DFT results

DFT (r2SCAN) run on KGa3 in I-4m2, neutral Ga-site vacancy (V_Ga), Ga-rich chemical potentials, position 8i, (x, y, z) = (0.31, 0, 0.39) finished: E_form = 1.09 eV
r2SCAN with HSE06 band edges run on stannite Cu2CdSnS4 in I-42m, Cu-site vacancy (V_Cu), at the chemical potential limit most favorable to the defect finished: defect formation energy E^f for a mid-gap Fermi level = 0.58 eV
DFT (r2SCAN) run on Hf(O0.9375Se0.0625)2 in P2_1/c, random alloy finished: formation energy per atom = -3.54 eV atom⁻¹
DFT (r2SCAN) run on HfTaSn in I4/mmm, (101) surface plane, terminated by Hf over Ta and, on the other side, terminated by Sn over Ta finished: surface energy averaged over both terminations = 2.24 J/m^2, tensile surface stress averaged over both faces and all in-plane directions = 1.8 N/m
r2SCAN+rVV10 run on Nb3Se5Cl7 in P2_1/m, (001) surface plane, terminated by Se over Nb, 2 Cl, 2 Cl and Cl finished: change in distance of the outermost Se atoms from the slab midplane on relaxation = 0.02 Å
DFT (r2SCAN) run on Y3Pd4 in R-3, (10-11) surface, ending in half a plane of Pd over Pd and Y finished: work function Φ = 3.25 eV
r2SCAN with HSE06 band edges run on Cu2MgSiSeS3 in Cm, substitutional P impurity at the Si site (P_Si), at the chemical potential limit most favorable to the defect finished: formation energy E_f of the defect with charge +1 for a Fermi level at the top of the valence band = 0.62 eV, formation energy E_f of the defect with charge 0 for a Fermi level at the top of the valence band = 2.19 eV, formation energy E_f of the defect with charge -1 for a Fermi level at the top of the valence band = 3.88 eV, formation energy E_f of the defect with charge -2 for a Fermi level at the top of the valence band = 6.30 eV, formation energy E_f of the defect with charge -3 for a Fermi level at the top of the valence band = 8.95 eV
r2SCAN+rVV10 run on Si2Te2I in P-1 finished: monolayer IP = 5.08 eV, monolayer electron affinity = 3.43 eV, layer thickness d (between outermost atomic centres) = 5.32 Å, bulk layer spacing d = 7.69 Å, closest atomic contact between neighboring layers = 3.93 Å
hybrid DFT (HSE06) run on monoclinic ZrO2 in P21/c, vacancy of O next to a vacancy of O (remark: at or just beyond a band edge in HSE06) finished: trap level E_t − E_v (3-/2-) = 5.23 eV, trap depth E_c − E_t (3-/2-) = -0.02 eV
r2SCAN with HSE06 band edges run on M-type LuTaO4, native Ta interstitial (Ta_i) finished: trap level E_t − E_v (0/+) = 4.31 eV, trap depth E_c − E_t (0/+) = 1.41 eV, trap level E_t − E_v (-/0) = 4.65 eV, trap depth E_c − E_t (-/0) = 1.07 eV
PBE0 run on CaF2 in Fm-3m, La-F pair (La_Ca–F_i) finished: binding energy E_b (positive if bound) for (La_Ca–F_i) (q = +1) formed from La_Ca (q = +1) + F_i (q = 0) = 0.14 eV, binding energy E_b (positive if bound) for (La_Ca–F_i) (q = 0) formed from La_Ca (q = +1) + F_i (q = -1) = 0.89 eV
PBE0 run on cubic Sc2O3 in Ia-3, Mg-H pair (Mg_Sc–H_i) finished: trap level E_t − E_v (0/+) = 0.78 eV, trap level E_t − E_v (2-/0) = 4.55 eV
r2SCAN with HSE06 band edges run on TiO2(B) in C2/m, C on O's site, site 4i at 0.26 0 0.15 (remark: further charges may be stable) finished: trap level E_t − E_v (2-/4+) = 2.95 eV, trap depth E_c − E_t (2-/4+) = 1.43 eV
r2SCAN with HSE06 band edges run on MgCd2S3 in Imm2, substitutional Tb impurity at the Cd site (Tb_Cd), at the chemical potential limit most favorable to the defect finished: defect formation energy E^f for a mid-gap Fermi level = 0.35 eV
DFT (r2SCAN) run on Zn0.375Mg0.625Al2O4 in Fd-3m, random alloy finished: enthalpy of mixing = -0.7 meV atom⁻¹, interaction parameter of mixing Ω_mix = -0.022 eV per shared site, density ρ = 3.97 g/cm3, excess volume relative to Vegard's law = 0.0 %
r2SCAN+U run on NiW0.625Mo0.375O4 in P2/c, random alloy finished: average tungsten–oxygen nearest-neighbour (NN) separation = 1.94 Å, average molybdenum–oxygen nearest-neighbour (NN) separation = 1.94 Å